Q: What does r2SCAN meta-GGA give for the (112) surface plane of Pd4LiGeSi (P4/mmm) (remark: on (112), C next to Pd, O to Pd and Si)?
A: The energy of CO2's fragments side by side in r2SCAN is -0.08 eV.